{"formula": "Re at the bcc Mo Σ9 (221)[1-10] symmetric tilt GB", "case": "substituting on the most open Mo site, one solute atom per 0.89 nm²", "xc": "r2SCAN", "remark": "this method missed its lab check", "segregation energy relative to a substitutional site in bulk Mo (negative = favorable segregation) [eV]": 0.19}